Compound  Space group  Case  Method  Remark  Result
melt-quenched amorphous InGaZnO4 (quench rate 3 K/ps)  -  In atom (bonded to 6 O at 2.08 to 2.36 Å), pristine structure from quench run 1  LAK on r2SCAN geometries  such values missed their lab check, which had only other elements; a learned potential made the glass; the sign means little, as η is near 1  ¹¹⁵In quadrupolar coupling constant C_Q 238 MHz
α-quartz SiO2  P3221, no. 154  O vacancy defect (VO), μ_tot(q = +1) = 1 μB, μ_tot(q = 0) = 0 μB, q = 0 in a metastable atomic configuration  r2SCAN + one-dimensional multiphonon theory with HSE06 coupling  one charge is never the lowest (negative U); other routes probably dominate; such values missed their lab check badly, and real capture can be far faster  direct multiphonon hole capture cross-section at 300 K, charge state 0 1.3e-24 cm²